First-principles data

At the optB88-vdW//rev-vdW-DF2 level, the reaction Mo((CH3)3CN)2(N(CH3)2)2(g) + 12 HCOOH(g) → Mo(s) + 24 CO(g) + 27 H2(g) + 2 N2(g) (remark: this method missed its lab check, putting depositions too far uphill) shows a reaction energy from total electronic energies of 33.26 eV, a free energy change of the reaction at 200 °C, 1 bar of each gas of 0.55 eV, a free energy change of the reaction at 300 °C, 1 bar of each gas of -4.85 eV and a free energy change of the reaction at 400 °C, 1 bar of each gas of -10.29 eV.

According to optB88-vdW//rev-vdW-DF2, the reaction Ni(CH2CHCH2)Cp(g) + 2 SiH3N(CH3)2(g) → NiSi2(s) + 2 CH3NCH2(g) + 4 C2H2(g) + 5 H2(g) (remark: this method missed its lab check, putting depositions too far uphill) has a reaction energy from total electronic energies of 9.75 eV, a free energy change of the reaction at 200 °C, 1 bar of each gas of 3.52 eV, a free energy change of the reaction at 300 °C, 1 bar of each gas of 2.42 eV and a free energy change of the reaction at 400 °C, 1 bar of each gas of 1.31 eV.

According to RPBE//rev-vdW-DF2, the reaction Nb(N(CH3)2)5(g) + 15/2 SiH2I2(g) → NbSi2(s) + 2 SiI4(g) + 7/2 SiI2(g) + 5 HCN(g) + 10 H2(g) + 5 CH4(g) (remark: this method missed its lab check, putting depositions too far uphill) has a reaction energy from total electronic energies of 7.00 eV, a free energy change of the reaction at 200 °C, 1 bar of each gas of -5.51 eV, a free energy change of the reaction at 300 °C, 1 bar of each gas of -7.77 eV and a free energy change of the reaction at 400 °C, 1 bar of each gas of -10.04 eV.

According to RPBE//rev-vdW-DF2, the reaction Ru(cod)(CO)3(g) + 8 NH3(g) → Ru(s) + 8 HCN(g) + 3 CO(g) + 14 H2(g) (cod: 1,5-cyclooctadiene) (remark: this method missed its lab check, putting depositions too far uphill) has a reaction energy from total electronic energies of 18.32 eV, a free energy change of the reaction at 200 °C, 1 bar of each gas of 4.36 eV, a free energy change of the reaction at 300 °C, 1 bar of each gas of 2.17 eV and a free energy change of the reaction at 400 °C, 1 bar of each gas of -0.06 eV.

At the optB88-vdW//rev-vdW-DF2 level, the reaction 2 Mo3Si(s) + SiH2I2(g) → Mo5Si3(s) + MoI2(s) + H2(g) (remark: not checked against measurements) shows a reaction energy from total electronic energies of -1.31 eV, a free energy change of the reaction at 200 °C, 1 bar of each gas of -0.98 eV, a free energy change of the reaction at 300 °C, 1 bar of each gas of -0.91 eV and a free energy change of the reaction at 400 °C, 1 bar of each gas of -0.85 eV.

At the rev-vdW-DF2 level, the reaction 2 NiCp2(g) + Si2H6(g) → Ni2Si(s) + cyclo[CH(SiH3)CHCHCHCH](g) + 3 CpH(g) (remark: this method missed its lab check, putting depositions too far uphill) shows a reaction energy from total electronic energies of -3.77 eV, a free energy change of the reaction at 200 °C, 1 bar of each gas of -4.25 eV, a free energy change of the reaction at 300 °C, 1 bar of each gas of -4.38 eV and a free energy change of the reaction at 400 °C, 1 bar of each gas of -4.50 eV.

At the optB88-vdW//rev-vdW-DF2 level, the reaction Rh(hfac)(CO)2(g) + 15/2 H2O2(g) → Rh(s) + 2 CF2O(g) + 5 CO2(g) + 7 H2O(g) + 2 HF(g) (hfac: hexafluoroacetylacetonate) (remark: this method missed its lab check, putting depositions too far uphill) shows a reaction energy from total electronic energies of -24.32 eV, a free energy change of the reaction at 200 °C, 1 bar of each gas of -29.60 eV, a free energy change of the reaction at 300 °C, 1 bar of each gas of -30.63 eV and a free energy change of the reaction at 400 °C, 1 bar of each gas of -31.64 eV.

At the RPBE//rev-vdW-DF2 level, the reaction Al(CH3CH(CH2)CH3)3(g) + RuCp2(g) → RuAl(s) + 2 CpH(g) + 3 CH3C(CH2)CH3(g) + 1/2 H2(g) (remark: this method missed its lab check, putting depositions too far uphill) shows a reaction energy from total electronic energies of 0.12 eV, a free energy change of the reaction at 200 °C, 1 bar of each gas of -2.93 eV, a free energy change of the reaction at 300 °C, 1 bar of each gas of -3.50 eV and a free energy change of the reaction at 400 °C, 1 bar of each gas of -4.06 eV.

At the rev-vdW-DF2 level, the reaction Ti(N(CH3)2)3Cp(g) + 2 SiH4(g) → TiSi2(s) + 3 CH3NCH2(g) + 5/2 C2H4(g) + 3 H2(g) (remark: this method missed its lab check, putting depositions too far uphill) shows a reaction energy from total electronic energies of 3.76 eV, a free energy change of the reaction at 200 °C, 1 bar of each gas of -0.38 eV, a free energy change of the reaction at 300 °C, 1 bar of each gas of -1.18 eV and a free energy change of the reaction at 400 °C, 1 bar of each gas of -1.98 eV.

At the RPBE//rev-vdW-DF2 level, the reaction 6 Al(CH3CH(CH2)CH3)3(g) + Ru(C6H6)(chd)(g) → RuAl6(s) + chd(g) + C6H6(g) + 17/2 CH3CH(CH3)CH3(g) + 19/2 CH3C(CH2)CH3(g) + 1/2 H2(g) (chd: 1,3-cyclohexadiene) (remark: this method missed its lab check, putting depositions too far uphill) shows a reaction energy from total electronic energies of -6.14 eV, a free energy change of the reaction at 200 °C, 1 bar of each gas of -16.44 eV, a free energy change of the reaction at 300 °C, 1 bar of each gas of -18.44 eV and a free energy change of the reaction at 400 °C, 1 bar of each gas of -20.42 eV.

According to r2SCAN+rVV10//rev-vdW-DF2, the reaction ScCp2Cl(g) + 4 AlH3(N(CH3)3)(g) → Al3Sc(s) + AlCl(g) + 2 CpH(g) + 4 N(CH3)3(g) + 5 H2(g) (remark: this method missed its lab check, putting depositions too far uphill) has a reaction energy from total electronic energies of 3.61 eV, a free energy change of the reaction at 200 °C, 1 bar of each gas of -0.80 eV, a free energy change of the reaction at 300 °C, 1 bar of each gas of -1.67 eV and a free energy change of the reaction at 400 °C, 1 bar of each gas of -2.55 eV.

At the RPBE//rev-vdW-DF2 level, the reaction 11/4 Mo3Si(s) + SiH3CH3(g) → 5/4 Mo5Si3(s) + Mo2C(s) + 3 H2(g) (remark: not checked against measurements) shows a reaction energy from total electronic energies of 0.13 eV, a free energy change of the reaction at 200 °C, 1 bar of each gas of -1.18 eV, a free energy change of the reaction at 300 °C, 1 bar of each gas of -1.38 eV and a free energy change of the reaction at 400 °C, 1 bar of each gas of -1.59 eV.

According to rev-vdW-DF2, the reaction IrCl(CO)3(g) + 1/2 SiH4(g) → Ir(s) + 1/2 SiCl2(g) + 3 CO(g) + H2(g) (remark: this method missed its lab check, putting depositions too far uphill) has a reaction energy from total electronic energies of 1.83 eV, a free energy change of the reaction at 200 °C, 1 bar of each gas of -0.29 eV, a free energy change of the reaction at 300 °C, 1 bar of each gas of -0.68 eV and a free energy change of the reaction at 400 °C, 1 bar of each gas of -1.08 eV.

According to rev-vdW-DF2, the reaction 14 Al(CH3)2Cl(g) + TiF4(g) → Al3Ti(s) + 7 Al(CH3)Cl2(g) + 4 AlF(g) + 21 CH3(g) (remark: this method missed its lab check, putting depositions too far uphill) has a reaction energy from total electronic energies of 43.21 eV, a free energy change of the reaction at 200 °C, 1 bar of each gas of 30.68 eV, a free energy change of the reaction at 300 °C, 1 bar of each gas of 28.48 eV and a free energy change of the reaction at 400 °C, 1 bar of each gas of 26.30 eV.

According to optB88-vdW//rev-vdW-DF2, the reaction TiBr4(g) + 3/2 NH3(g) → TiN(s) + 1/4 NHNH(g) + 4 HBr(g) (remark: this method missed its lab check, putting depositions too far uphill) has a reaction energy from total electronic energies of 2.86 eV, a free energy change of the reaction at 200 °C, 1 bar of each gas of 1.46 eV, a free energy change of the reaction at 300 °C, 1 bar of each gas of 1.26 eV and a free energy change of the reaction at 400 °C, 1 bar of each gas of 1.06 eV.

According to r2SCAN+rVV10//rev-vdW-DF2, the reaction 1/2 Co2(CO)8(g) + 2 SiH4(g) → CoSi2(s) + 4 CO(g) + 4 H2(g) (remark: this method missed its lab check, putting depositions too far uphill) has a reaction energy from total electronic energies of 1.57 eV, a free energy change of the reaction at 200 °C, 1 bar of each gas of -2.10 eV, a free energy change of the reaction at 300 °C, 1 bar of each gas of -2.79 eV and a free energy change of the reaction at 400 °C, 1 bar of each gas of -3.49 eV.

At the rev-vdW-DF2 level, the reaction Rh(C2H4)2Cp(g) + 2 AlH(CH3)2(g) → RhAl(s) + AlCp(g) + 1/3 CH2CHCCH(g) + 2 C2H4(g) + H2(g) + 8/3 CH4(g) (remark: this method missed its lab check, putting depositions too far uphill) shows a reaction energy from total electronic energies of -2.38 eV, a free energy change of the reaction at 200 °C, 1 bar of each gas of -4.53 eV, a free energy change of the reaction at 300 °C, 1 bar of each gas of -4.96 eV and a free energy change of the reaction at 400 °C, 1 bar of each gas of -5.37 eV.

At the r2SCAN+rVV10//rev-vdW-DF2 level, the reaction 3 Rh(CH2CHCH2)3(g) + 4/3 Si3H8(g) → Rh3Si4(s) + 9 CH3CHCH2(g) + 5/6 H2(g) (remark: this method missed its lab check, putting depositions too far uphill) shows a reaction energy from total electronic energies of -12.09 eV, a free energy change of the reaction at 200 °C, 1 bar of each gas of -15.94 eV, a free energy change of the reaction at 300 °C, 1 bar of each gas of -16.82 eV and a free energy change of the reaction at 400 °C, 1 bar of each gas of -17.68 eV.

At the RPBE//rev-vdW-DF2 level, the reaction 1/2 [CoCl2]2(g) + 6 SiHCl3(g) → CoSi(s) + 5 SiCl4(g) + 3 H2(g) (remark: this method missed its lab check, putting depositions too far uphill) shows a reaction energy from total electronic energies of -2.41 eV, a free energy change of the reaction at 200 °C, 1 bar of each gas of -2.60 eV, a free energy change of the reaction at 300 °C, 1 bar of each gas of -2.62 eV and a free energy change of the reaction at 400 °C, 1 bar of each gas of -2.64 eV.

According to optB88-vdW//rev-vdW-DF2, the reaction 27/4 CoSi2(s) + Co(CO)3(NO)(g) → 1/4 Si3N4(s) + 31/4 CoSi(s) + 2 SiO2(s) + 3 SiC(s) (remark: this method missed its lab check, putting depositions too far uphill) has a reaction energy from total electronic energies of -16.54 eV, a free energy change of the reaction at 200 °C, 1 bar of each gas of -14.60 eV, a free energy change of the reaction at 300 °C, 1 bar of each gas of -14.22 eV and a free energy change of the reaction at 400 °C, 1 bar of each gas of -13.82 eV.

At the r2SCAN+rVV10//rev-vdW-DF2 level, the reaction Si2Cl6(g) → 1/2 Si(s) + 3/2 SiCl4(g) (remark: not checked against measurements) shows a reaction energy from total electronic energies of -0.16 eV, a free energy change of the reaction at 200 °C, 1 bar of each gas of -0.42 eV, a free energy change of the reaction at 300 °C, 1 bar of each gas of -0.46 eV and a free energy change of the reaction at 400 °C, 1 bar of each gas of -0.51 eV.

At the RPBE//rev-vdW-DF2 level, the reaction IrH(PF3)4(g) + SiH3N(CH3)2(g) → IrSi(s) + HN(CH3)2(g) + 4 PF3(g) + 3/2 H2(g) (remark: this method missed its lab check, putting depositions too far uphill) shows a reaction energy from total electronic energies of 0.45 eV, a free energy change of the reaction at 200 °C, 1 bar of each gas of -2.92 eV, a free energy change of the reaction at 300 °C, 1 bar of each gas of -3.57 eV and a free energy change of the reaction at 400 °C, 1 bar of each gas of -4.21 eV.

At the rev-vdW-DF2 level, the reaction 3 MoBr4(g) + 1/2 Si2Cl6(g) + 15/2 H2(g) → Mo3Si(s) + 12 HBr(g) + 3 HCl(g) (remark: this method missed its lab check, putting depositions too far uphill) shows a reaction energy from total electronic energies of 3.40 eV, a free energy change of the reaction at 200 °C, 1 bar of each gas of 0.74 eV, a free energy change of the reaction at 300 °C, 1 bar of each gas of 0.21 eV and a free energy change of the reaction at 400 °C, 1 bar of each gas of -0.29 eV.

At the optB88-vdW//rev-vdW-DF2 level, the reaction Ta(CH3O)5(g) + 2 SiH2I2(g) → TaSi2(s) + 5 CO(g) + 15/2 H2(g) + 4 HI(g) (remark: this method missed its lab check, putting depositions too far uphill) shows a reaction energy from total electronic energies of 13.02 eV, a free energy change of the reaction at 200 °C, 1 bar of each gas of 2.79 eV, a free energy change of the reaction at 300 °C, 1 bar of each gas of 1.08 eV and a free energy change of the reaction at 400 °C, 1 bar of each gas of -0.64 eV.